Calculations on Ag4Hg2Si2Te5Se3 [P1] with DFT (r2SCAN) yield a transverse wave speed cT in a polycrystalline solid of 1.276 km/s and a Debye temperature from elastic wave velocities of 138.3 K.
Calculations on orthorhombic Sr4NiPtCu2P4 [Imm2] ((001)-plane biaxial strain: +2%, cell clamped out of plane) with MACE-MPA-0 (machine-learned potential) (remark: without LO-TO splitting) yield a maximum zone-center phonon frequency (no LO-TO splitting) of 272 1/cm.
With DFT (r2SCAN), we obtain for D022 TaNi3 [I4/mmm] (-1.2% isotropic strain within the (100) plane) (remark: without LO-TO splitting) a maximum zone-center phonon frequency (no LO-TO splitting) of 258 1/cm.
Calculations on CdZn4Te5 [P3m1] with AM05 (remark: doubtful: it includes the strain energy of another functional's geometry) yield a heat of formation of -0.4 eV atom⁻¹.
With DFT (LDA), we obtain for rhombohedral CaZn2SeO6 [R-3] (at the lattice parameters of CaZn2TeO6) a calculated smallest direct gap of 1.770 eV.
Calculations on rhombohedral LaPdCuZn [R3m] with MS2 yield a calculated band gap of 0.0 eV.
With DFT-PBEsol, we obtain for Zn6Se2TeS3 [P1] a ρ_calc of 4.970 g/cm^3, an average nearest-neighbour interatomic distance of 2.364 Å, a unit-cell edge length a of 6.810 Å, a b of 6.816 Å, a c of 6.819 Å and an average distance from Te to its 4 nearest neighbors of 2.575 Å.
With hybrid DFT (HSE06), we obtain for Hf4CoAg [P4/mmm] a heat of formation of -0.2 eV atom⁻¹.
Calculations on tetragonal CaCuTeF [P4/nmm] (-1.5% isotropic strain within the (001) plane) with r²SCANh yield a mean atomic volume of 19 Å^3/atom.
Measurements on unstrained PbTe (rocksalt, Fm-3m) find a smallest direct gap of 0.32 eV (300 K). Calculations on rock-salt PbTe [Fm-3m] (+1.2% uniaxial strain along [111]) with hybrid DFT (HSE06) yield a calculated smallest direct gap of 1.179 eV, a strain energy per atom of 0.656 meV atom⁻¹ and a uniaxial normal stress (compression negative) of 0.511 GPa.
With hybrid DFT (HSE06), we obtain for hexagonal LaZnAl [P-6m2] an electronic DOS in a window of about ±0.2 eV centered on the Fermi energy of 0.650 states/eV per atom and a mean Fermi velocity ⟨vF⟩ of 4.471 10⁵ m/s.
Calculations on hexagonal F [P6_3/m] (external pressure of 4 GPa) with HSE06+D3 (remark: doubtful: two programs disagree under rVV10) yield a calculated smallest direct gap of 6.496 eV.
Calculations on tetragonal Zn5In2S8 [I-4m2] with DFT (r2SCAN) yield a conduction-band effective mass of 0.20 mₑ.
Calculations on tetragonal Hf2Ti2N3 [I4/mmm] with DFT-PBEsol yield a bulk modulus of 232 GPa.
Calculations on PbZn3Se2STe [Cm] (on the lattice of CdZn3Se2STe) with hybrid DFT (HSE06) yield an average nearest-neighbour interatomic distance of 2.469 Å and an average distance from the Pb site to its 4 nearest neighbors of 2.844 Å.
With DFT (r2SCAN), we obtain for tetragonal SrCu2O2 [I4_1/amd] (+1.5% isotropic strain within the (001) plane) a strain perpendicular to the (001) plane of -1.007 %.